Simulation summary

R-3m RbNdO2(0001) on Fm-3m SrSe(100) by r²SCAN+rVV10 with HSE06 band edges (remark: 4f levels left out) => valence offset (film less substrate) 2.14 eV, conduction offset (film less substrate) 3.99 eV
orthorhombic K2Se3(010) on cubic BaSe(100) by r²SCAN+rVV10 with HSE06 band edges => valence offset (film less substrate) 0.258 eV, conduction offset (film less substrate) -0.926 eV